DFT results

| compound | space group | system | theory | result |
|---|---|---|---|---|
| CaFeO$_{3}$ | No. 62 | - | hybrid DFT (HSE06) | HSE06 band gap 0.21 eV |
| Mn5P2Se2 | P-3m1 | - | r2SCAN+rVV10 | net magnetic moment μ 0.00 μ_B/atom |
| LiCu3S2 | C2/m | no spin | r2SCAN+rVV10 | formation energy -0.51 eV/atom |
| YNi$_{12}$B$_{6}$ | No. 166 | - | DFT-PBE | atomic volume 10.1 Å³ per atom |
| NiGaSi | No. 139 | - | DFT (r2SCAN) | formation energy -0.27 eV/atom |
| Sr$_{2}$MnSnO$_{6}$ | No. 87 | - | DFT (r2SCAN) | D$_{calc}$ 6.12 g/cm^3; E$_{coh}$ 5.23 eV/atom |
| U$_{3}$BC$_{3}$ | No. 63 | - | DFT (r2SCAN) | largest atomic magnetic moment 1.39 Bohr magnetons; μ_0M_s 0.00 T; magnitude of the spin polarization at the Fermi level 0.0 % |
| U3TiSb5 | P63/mcm | - | r2SCAN+rVV10 | atomic volume 25.2 Å³ per atom |